Simulation summary

We ran r2SCAN+rVV10 on a V_S–F complex near the a-Al₂O₃/1L-MoS₂ interface (z = 1.5 Å into the MoS₂ monolayer, with z = 0 at interface 1) (remark: one site in one model; includes a wider rearrangement of the stack; not checked against measurements) and found that its binding energy (positive if bound) relative to interstitial F 1.8 Å into the amorphous Al2O3 (Fermi level at the VBM of monolayer MoS2) is 2.72 eV and its binding energy (positive if bound) relative to interstitial F 1.8 Å into the amorphous Al2O3 (Fermi level at mid-gap of monolayer MoS2) is 1.17 eV.